| Formula | Case | Method | Au-Cl distance (min.) [angstrom] |
|---|---|---|---|
| gaseous AuCl3⁺ | doublet, rearranged, cation of: gold trichloride | ωB97X-D3(BJ) | 2.204 |